Sc2BiO2 in I4/mmm; SevenNet-0 (machine-learned potential); isotropic shear modulus μ (Hill approximation): 22.04 GPa; Young's modulus (Voigt–Reuss–Hill average): 59.37 GPa; single-crystal elastic constant C11: 128.2 GPa; single-crystal elastic constant C12: 94.55 GPa; single-crystal elastic constant C13: 30.55 GPa; single-crystal elastic constant C33: 72.32 GPa
AuRb2F in R-3m, #166; GAM; B0: 16 GPa
MgGeP2O8 in C2/m, #12; HSE06; calculated band gap Eg: 5.5 eV
In5AlP4As2 in P3m1; PBEsol; isotropic shear modulus μ (Hill approximation): 29.35 GPa; Young's modulus (Voigt–Reuss–Hill average): 75.48 GPa; single-crystal elastic constant C11: 99.67 GPa; single-crystal elastic constant C12: 39.26 GPa; single-crystal elastic constant C13: 29.40 GPa; single-crystal elastic constant C33: 135.1 GPa